Simulation summary

Si–vacancy pair on the Pd sublattice in orthorhombic palladium monosilicide (PdSi) (Pnma, #62) was studied in RPBE + transition-state theory with r2SCAN vibrations (remark: the same calculation in r2SCAN missed its lab check on diffusion in compounds; a lower path may exist), where its log10(D$_{defect}$,b / cm² s⁻¹) at 300 °C equals -13.6.
Within PBEsol + transition-state theory with r2SCAN vibrations, the Ir(331) surface vacancy (fcc) (unreconstructed surface) (remark: the same calculation in r2SCAN missed its lab check on pure metals' adatoms) is found to have a log10 D$_{defect}$ (cm²/s) at 300 °C, ⊥ [$\bar{1}$10] of -21.6, a decimal logarithm of the surface diffusion product δD_s in cm³/s at 100 °C, across [$\bar{1}$10] of -51.8, a decimal logarithm of the surface diffusion product δD_s in cm³/s at 300 °C, across [$\bar{1}$10] of -36.5 and a decimal logarithm of the surface diffusion product δD_s in cm³/s at 400 °C, across [$\bar{1}$10] of -32.3.
A Sc vacancy ($\mathrm{V_{Sc}}$) in orthorhombic scandium monosilicide (ScSi) (Cmcm, #63) was studied in RPBE + transition-state theory with r2SCAN vibrations (remark: the same calculation in r2SCAN missed its lab check on diffusion in compounds), where its log10(D$_{defect}$,a / cm² s⁻¹) at 300 °C equals -19.6.
Within PBEsol + transition-state theory with r2SCAN vibrations, a Si self-interstitial ($\mathrm{Si_{i}}$) in hexagonal vanadium disilicide (VSi$_2$) (P6$_2$22, #180) (remark: the same calculation in r2SCAN missed its lab check on diffusion in compounds) is found to have a log10(D$_{defect}$,c / cm² s⁻¹) at 300 °C of -8.3.
Si vacancy in Mo5Si3 (I4/mcm) was studied in r2SCAN + transition-state theory with r2SCAN vibrations (remark: this method missed its lab check on diffusion in compounds), where its log10(D$_{defect}$,c / cm² s⁻¹) at 300 °C equals -11.0.
Within r2SCAN + transition-state theory with r2SCAN vibrations, the Ni vacancy on Si-terminated fluorite NiSi2(111) (most stable termination, unreconstructed) (remark: this method missed its lab check on pure metals' adatoms; a lower path may exist; a lower form of the defect may exist; this ideal face wouldn't be stable in equilibrium) is found to have a decimal logarithm of the defect diffusivity in cm²/s at 300 °C of -18.0.
the Si adatom on (11$\bar{2}$0)-oriented C40 NbSi$_2$ with a mixed Nb/Si outermost layer (most stable termination, unreconstructed) was studied in RPBE + transition-state theory with r2SCAN vibrations (remark: the same calculation in r2SCAN missed its lab check on pure metals' adatoms; this ideal face wouldn't be stable in equilibrium), where its log10 of the defect diffusion coefficient along [001] in cm²/s at 300 °C equals -12.7.
A Ni vacancy ($\mathrm{V_{Ni}}$) in orthorhombic nickel monosilicide (NiSi) (Pnma, #62) was studied in RPBE + transition-state theory with r2SCAN vibrations (remark: the same calculation in r2SCAN missed its lab check on diffusion in compounds; a lower path may exist), where its log10(D$_{defect}$,b / cm² s⁻¹) at 300 °C equals -17.3.
Within PBEsol + transition-state theory with r2SCAN vibrations, paired Al and Nb vacancies in tetragonal niobium trialuminide (Al$_3$Nb) (I4/mmm, #139) (Strukturbericht D0_22) (remark: the same calculation in r2SCAN missed its lab check on diffusion in compounds; a lower path may exist) is found to have a log10(D$_{defect}$,c / cm² s⁻¹) at 300 °C of -30.2.
an adatom of aluminum on the Al–Ni-terminated (211) facet of NiAl in the CsCl structure (unreconstructed surface) was studied in PBEsol + transition-state theory with r2SCAN vibrations (remark: the same calculation in r2SCAN missed its lab check on pure metals' adatoms), where its log10 of the defect diffusion coefficient along [01$\bar{1}$] in cm²/s at 300 °C equals -13.4, its decimal logarithm of the thickness-weighted surface mass diffusivity δD in cm³/s at 100 °C, [01$\bar{1}$] direction, in the stoichiometric crystal equals -30.1, its decimal logarithm of the thickness-weighted surface mass diffusivity δD in cm³/s at 300 °C, [01$\bar{1}$] direction, in the stoichiometric crystal equals -22.8 and its decimal logarithm of the thickness-weighted surface mass diffusivity δD in cm³/s at 400 °C, [01$\bar{1}$] direction, in the stoichiometric crystal equals -20.7.
Within RPBE + transition-state theory with r2SCAN vibrations, a vacancy on the bcc W(111) surface (unreconstructed surface) (remark: the same calculation in r2SCAN missed its lab check on pure metals' adatoms; this ideal face wouldn't be stable in equilibrium) is found to have a decimal logarithm of the defect diffusivity in cm²/s at 300 °C of -18.1, a decimal logarithm of the surface diffusion product δD_s in cm³/s at 100 °C of -44.6, a decimal logarithm of the surface diffusion product δD_s in cm³/s at 300 °C of -32.1 and a decimal logarithm of the surface diffusion product δD_s in cm³/s at 400 °C of -28.6.
the Al vacancy on Al/Y-terminated D019 Al3Y(10-10) (most stable termination, unreconstructed) was studied in PBEsol + transition-state theory with r2SCAN vibrations (remark: the same calculation in r2SCAN missed its lab check on pure metals' adatoms), where its log10 of the defect diffusion coefficient along [001] in cm²/s at 300 °C equals -9.0, its decimal logarithm of the thickness-weighted surface mass diffusivity δD in cm³/s at 100 °C, [001] direction, in the stoichiometric crystal equals -35.3, its decimal logarithm of the thickness-weighted surface mass diffusivity δD in cm³/s at 300 °C, [001] direction, in the stoichiometric crystal equals -25.9 and its decimal logarithm of the thickness-weighted surface mass diffusivity δD in cm³/s at 400 °C, [001] direction, in the stoichiometric crystal equals -23.3.
Ti–vacancy pair on the Al sublattice in orthorhombic Al$_2$Ti (Cmmm, #65) (a < b setting) was studied in RPBE + transition-state theory with r2SCAN vibrations (remark: the same calculation in r2SCAN missed its lab check on diffusion in compounds; uses lower magnetic states in which it wasn't relaxed), where its log10(D$_{defect}$,b / cm² s⁻¹) at 300 °C equals -16.4.
Within r2SCAN + transition-state theory with r2SCAN vibrations, the Si vacancy on the Rh/Si-terminated (010) surface of MnP-type RhSi (unreconstructed surface) (remark: this method missed its lab check on pure metals' adatoms; a lower path may exist) is found to have a log10 of the defect diffusion coefficient along [100] in cm²/s at 300 °C of -13.1, a decimal logarithm of the thickness-weighted surface mass diffusivity δD in cm³/s at 100 °C, [100] direction, in the stoichiometric crystal of -37.7, a decimal logarithm of the thickness-weighted surface mass diffusivity δD in cm³/s at 300 °C, [100] direction, in the stoichiometric crystal of -27.6 and a decimal logarithm of the thickness-weighted surface mass diffusivity δD in cm³/s at 400 °C, [100] direction, in the stoichiometric crystal of -24.8.
Within PBEsol + transition-state theory with r2SCAN vibrations, the Zr adatom on Si-terminated C49 ZrSi2(021) (ideal cut) (remark: the same calculation in r2SCAN missed its lab check on pure metals' adatoms; a lower form of the defect may exist; another, rearranged cut of this plane is lower; this ideal face wouldn't be stable in equilibrium) is found to have a log10 of the defect diffusion coefficient along [100] in cm²/s at 300 °C of -14.3, a decimal logarithm of the thickness-weighted surface mass diffusivity δD in cm³/s at 100 °C, [100] direction, in the stoichiometric crystal of -53.9, a decimal logarithm of the thickness-weighted surface mass diffusivity δD in cm³/s at 300 °C, [100] direction, in the stoichiometric crystal of -38.3 and a decimal logarithm of the thickness-weighted surface mass diffusivity δD in cm³/s at 400 °C, [100] direction, in the stoichiometric crystal of -34.0.
Within RPBE + transition-state theory with r2SCAN vibrations, the Si adatom on Si-terminated C49 TiSi2(021) (ideal cut) (remark: the same calculation in r2SCAN missed its lab check on pure metals' adatoms; a lower path may exist; another, rearranged cut of this plane is lower; this ideal face wouldn't be stable in equilibrium) is found to have a log10 D$_{defect}$ (cm²/s) at 300 °C, ⊥ [100] of -10.1.
the Sc adatom on Al-terminated L12 Al3Sc(210) (most stable termination, unreconstructed) was studied in r2SCAN + transition-state theory with r2SCAN vibrations (remark: this method missed its lab check on pure metals' adatoms; a lower path may exist; uses lower magnetic states in which it wasn't relaxed; this ideal face wouldn't be stable in equilibrium), where its log10 D$_{defect}$ (cm²/s) at 300 °C, ⊥ [001] equals -19.3.
Within RPBE + transition-state theory with r2SCAN vibrations, Pt-Si divacancy in Pt2Si (I4/mmm) (remark: the same calculation in r2SCAN missed its lab check on diffusion in compounds; a lower path may exist) is found to have a log10(D$_{defect}$,c / cm² s⁻¹) at 300 °C of -12.9.
the Al(111) surface vacancy (fcc) (unreconstructed surface) was studied in PBEsol + transition-state theory with r2SCAN vibrations (remark: the same calculation in r2SCAN missed its lab check on pure metals' adatoms), where its decimal logarithm of the defect diffusivity in cm²/s at 300 °C equals -6.5, its decimal logarithm of the surface diffusion product δD_s in cm³/s at 100 °C equals -25.0, its decimal logarithm of the surface diffusion product δD_s in cm³/s at 300 °C equals -19.5 and its decimal logarithm of the surface diffusion product δD_s in cm³/s at 400 °C equals -18.0.
the Al adatom on Al/Cu-terminated θ-CuAl2(101) (surface atoms displaced to the lowest-energy structure found in the as-cut cell) was studied in PBEsol + transition-state theory with r2SCAN vibrations (remark: the same calculation in r2SCAN missed its lab check on pure metals' adatoms; this form of the face wouldn't be stable in equilibrium; the path runs obliquely to this direction), where its log10 D$_{defect}$ (cm²/s) at 300 °C, ⊥ [$\bar{1}$$\bar{1}$1] equals -6.1, its log10 surface mass diffusivity δD [cm³/s], stoichiometric crystal, across [$\bar{1}$$\bar{1}$1], 100 °C equals -24.5, its log10 surface mass diffusivity δD [cm³/s], stoichiometric crystal, across [$\bar{1}$$\bar{1}$1], 300 °C equals -18.9 and its log10 surface mass diffusivity δD [cm³/s], stoichiometric crystal, across [$\bar{1}$$\bar{1}$1], 400 °C equals -17.3.
Within r2SCAN + transition-state theory with r2SCAN vibrations, Si–vacancy pair on the Hf sublattice in orthorhombic hafnium monosilicide (HfSi) (Pnma, #62) (remark: this method missed its lab check on diffusion in compounds; a lower path may exist) is found to have a log10(D$_{defect}$,a / cm² s⁻¹) at 300 °C of -35.0.
Within r2SCAN + transition-state theory with r2SCAN vibrations, a Pt vacancy ($\mathrm{V_{Pt}}$) in trigonal Pt$_2$Al$_3$ (P$\bar{3}$m1, #164) (remark: this method missed its lab check on diffusion in compounds) is found to have a base-10 logarithm of the point-defect diffusivity (cm²/s) at 300 °C for migration within the basal plane of -25.3.
the Y vacancy on Y-terminated CrB-type YSi(010) (ideal cut, lowest-energy termination) was studied in RPBE + transition-state theory with r2SCAN vibrations (remark: the same calculation in r2SCAN missed its lab check on pure metals' adatoms; uses lower magnetic states in which it wasn't relaxed; this ideal face wouldn't be stable in equilibrium), where its log10 of the defect diffusion coefficient along [001] in cm²/s at 300 °C equals -23.8, its decimal logarithm of the thickness-weighted surface mass diffusivity δD in cm³/s at 100 °C, [001] direction, in the stoichiometric crystal equals -50.6, its decimal logarithm of the thickness-weighted surface mass diffusivity δD in cm³/s at 300 °C, [001] direction, in the stoichiometric crystal equals -36.2 and its decimal logarithm of the thickness-weighted surface mass diffusivity δD in cm³/s at 400 °C, [001] direction, in the stoichiometric crystal equals -32.2.
Within RPBE + transition-state theory with r2SCAN vibrations, Al–vacancy pair on the Zr sublattice in orthorhombic ZrAl (Cmcm, #63) (remark: the same calculation in r2SCAN missed its lab check on diffusion in compounds; its lowest form is Al vacancy plus 2 × Al on Zr's site) is found to have a log10(D$_{defect}$,c / cm² s⁻¹) at 300 °C of -16.3.